Calculated properties

gas-phase dissociative ionization e⁻ + MnEt(CO)4 → Mn(CO)4⁺ + C2H5 + 2 e⁻ / B2GP-PLYP-D3(BJ)//ωB97X-D3(BJ) (remark: not checked against measurements; a ground state's spin is unsure) / thermochemical threshold E$_{th}$(0 K) 10.97 eV
Cl⁻ formation from gaseous BCl$_2$(NC$_4$H$_8$) by electron-induced ion-pair dissociation, leaving BCl(NC$_4$H$_8$)⁺, ligand: pyrrolidino / B2GP-PLYP-D3(BJ)//ωB97X-D3(BJ) (remark: not checked against measurements) / thermochemical threshold E$_{th}$(0 K) 7.78 eV
the gas-phase ion-pair formation e⁻ + AsMe2(OtBu) → AsMe2⁻ + OtBu⁺ (rearranged) + e⁻ / r2SCAN-D4//ωB97X-D3(BJ) (remark: not checked against measurements) / thermochemical threshold E$_{th}$(0 K) 8.27 eV
gas-phase dissociative ionization e⁻ + SnMe2(NMe2) → SnMe2 + NMe2⁺ (rearranged) + 2 e⁻ / PBE0-D3(BJ)//ωB97X-D3(BJ) (remark: not checked against measurements) / thermochemical threshold E$_{th}$(0 K) 7.45 eV
gas-phase dissociative ionization e⁻ + BCl(NMe2)2 → BCl(NMe2) + NMe2⁺ (rearranged) + 2 e⁻ / r2SCAN-D4//ωB97X-D3(BJ) (remark: not checked against measurements) / thermochemical threshold E$_{th}$(0 K) 10.34 eV
gas-phase dissociative electron attachment e⁻ + VCl3(NEt2) → VCl2(NEt2) + Cl⁻ / B2GP-PLYP-D3(BJ)//ωB97X-D3(BJ) (remark: not checked against measurements; spin-contaminated; a structure keeps a stray imaginary mode) / thermochemical threshold E$_{th}$(0 K) -0.76 eV
gas-phase dissociative electron attachment e⁻ + GaCl2(iPr-amd) → GaCl(iPr-amd) + Cl⁻, iPr-amd: N,N'-diisopropylacetamidinato / r2SCAN-D4//ωB97X-D3(BJ) (remark: not checked against measurements) / thermochemical threshold E$_{th}$(0 K) 0.92 eV
gas-phase dissociative ionization e⁻ + CoF(iPr-amd) → CoF + iPr-amd⁺ (rearranged) + 2 e⁻, iPr-amd: N,N'-diisopropylacetamidinato / B2GP-PLYP-D3(BJ)//ωB97X-D3(BJ) (remark: not checked against measurements; a ground state's spin is unsure) / thermochemical threshold E$_{th}$(0 K) 9.80 eV
gas-phase dissociative ionization e⁻ + Fe(cod) → Fe + cod⁺ + 2 e⁻, cod: 1,5-cyclooctadiene / B2GP-PLYP-D3(BJ)//ωB97X-D3(BJ) (remark: not checked against measurements) / thermochemical threshold E$_{th}$(0 K) 8.96 eV
the gas-phase dissociative electron attachment e⁻ + Co(MeCp)(chd) → Co(chd)⁻ + MeCp, chd: 1,3-cyclohexadiene / PBE0-D3(BJ)//ωB97X-D3(BJ) (remark: not checked against measurements; the double hybrid and the other functionals disagree; a ground state's spin is unsure) / thermochemical threshold E$_{th}$(0 K) 3.45 eV
gas-phase dissociative ionization e⁻ + TeMe(NHtBu) → TeMe + NHtBu⁺ (rearranged) + 2 e⁻ / CCSD(T)//ωB97X-D3(BJ) (remark: not checked against measurements) / thermochemical threshold E$_{th}$(0 K) 7.10 eV
gas-phase dissociative ionization e⁻ + Y(OEt)3 → Y(OEt)2 + OEt⁺ (rearranged) + 2 e⁻ / r2SCAN-D4//ωB97X-D3(BJ) (remark: not checked against measurements) / thermochemical threshold E$_{th}$(0 K) 10.89 eV